DFT results

Crystal, Symmetry, System, Method, Remark, Result
AuCu3, I4/mmm, "(100) surface, 5.6 Å film", r²SCAN+SOC, doubtful, DOS within ~0.2 eV of E_F 0.284 states/eV per atom
TeAsCl, P3m1, "sheet, 1 layer", rVV10, -, formation energy -0.3 eV atom⁻¹
LaYPS, R3m, "Cl_S center, 1 in 7", MS-PBEl, -, DOS within ~0.4 eV of E_F 0.356 states/eV per atom
Mg8Ag6Sn, R-3, "(11-20) face, 8.0 Å film", r²SCAN, -, workfunction 3.9 eV